Formula, Space group, Case, Method, Remark, Average DOS within approximately ±0.2 eV of the Fermi level [states/eV per atom]
Pd₄Ag₅, "I4/mmm, #139", "(001) slab, thickness t = 6.0 Å", GGA-PBEsol, doubtful, 0.643